TASK on r2SCAN+rVV10 geometries predicts that a ferroelectric o-phase (Pca21) Hf0.5Zr0.5O2 (111) layer between two grounded Ru (0001) contacts (6 cation planes thick, ordered alloy, hcp Ru strained to fit the film, abrupt single-domain model, polarization counted from cubic fluorite, with Al in place of all the outermost cations and 1/2 O removed for each outermost cation at its top interface) (remark: not checked against measurements; such voltages were far off in lab checks, mostly with the wrong sign) has a built-in voltage (ΦBn,top − ΦBn,bottom)/q at D = 0 of -0.02 V. RPBE on r2SCAN+rVV10 geometries gives a shorted metal-ferroelectric-metal structure of Pca2_1 Hf0.5Zr0.5O2(001) with Ti-terminated TiN(111) as top and bottom electrodes (8 cation planes thick, ordered alloy, rock-salt TiN strained to fit the film, abrupt single-domain model, polarization counted from cubic fluorite, with 1/2 O added for each outermost cation at its top interface) (remark: not checked against measurements; such voltages were far off in lab checks, mostly with the wrong sign) a built-in voltage (ΦBn,top − ΦBn,bottom)/q at D = 0 of -0.13 V. PBEsol on r2SCAN+rVV10 geometries predicts that a shorted capacitor of polar (Pca21) Hf0.5Zr0.5O2 (001) between W(110) electrodes (8 cation planes thick, ordered alloy, bcc W strained to fit the film, abrupt single-domain model, polarization counted from cubic fluorite, with W in place of all the outermost cations and 1 O added for each outermost cation at its top interface) (remark: not checked against measurements; such voltages were far off in lab checks, mostly with the wrong sign) has a built-in voltage (ΦBn,top − ΦBn,bottom)/q at D = 0 of 0.05 V.